crystal; symmetry; method; result
SrWN3; P1, #1; DFT (PBEsol); formation enthalpy -0.76 eV per atom
CuGa2Ge2P5; C2; r2SCAN meta-GGA; formation enthalpy -0.29 eV per atom
ScAu2; I4/mmm, #139; r2SCAN meta-GGA; "planar-surface αs 51 %; plasmonic quality factor −ε1/ε2 at 633 nm 0.00; reflectance at 633 nm 48 %; T_vis (daylight, 10 nm thick film) 20 %; polarization contrast in reflectance at 633 nm 4 points; Ep,mid/Ep,max of the three principal plasma energies 1"
NaBeBO3; Cc, #9; r2SCAN+rVV10; static k value 8.0